{"compound": "V5Ge3", "space_group": "P63/mcm, No. 193", "system": "-3% equibiaxial strain in (0001)", "method": "DFT-r2SCAN", "strain normal to the (0001) plane [%]": 0.999}
{"compound": "ordered Ge0.3Si0.7", "space_group": "Cm, No. 8", "method": "DFT-PBEsol", "hole mass (harmonic mean over directions) [m_e]": 0.178}